DFT results

r2SCAN run on HfRhAu2 (space group No. 59) finished: net spin moment = 0.0 μB per atom
PBEsol run on KTl3UO5 (space group No. 10) finished: net spin moment = 0.0 μB per atom
r²SCAN+rVV10 run on In2O3 (space group No. 164) finished: net spin moment = 0.0 μB per atom
r2SCAN run on SrRhGe3 (space group I4mm) finished: net spin moment = 0.0 μB per atom
r²SCAN+rVV10 run on Ag2CrO4 (space group No. 70) finished: net spin moment = 0.0 μB per atom
r²SCAN+rVV10 run on NaYCl4 (space group P2/c) finished: net spin moment = 0.0 μB per atom
r²SCAN+rVV10 run on BiThI7 (space group No. 12) finished: net spin moment = 0.0 μB per atom
r2SCAN run on cubic CsSrCl3 (space group No. 221) finished: net spin moment = 0.0 μB per atom
r²SCAN+rVV10 run on ZnSb2F12 (space group No. 148) finished: net spin moment = 0.0 μB per atom
r2SCAN run on AcPd2Cd2 (space group I4/mmm) finished: net spin moment = 0.0 μB per atom
r2SCAN run on OsB2 (space group No. 194) finished: net spin moment = 0.0 μB per atom
PBE run on Cu2ZrGa (space group No. 225) finished: net spin moment = 0.0 μB per atom
r2SCAN run on NiRuGe2 (space group No. 4) finished: net spin moment = 0.0 μB per atom
r2SCAN run on ReRu3Si2 (space group P4/mmm) finished: net spin moment = 0.0 μB per atom
r2SCAN run on TiNi6Si (space group No. 225) finished: net spin moment = 0.0 μB per atom
r²SCAN+rVV10 run on NbRh (space group No. 123) finished: net spin moment = 0.0 μB per atom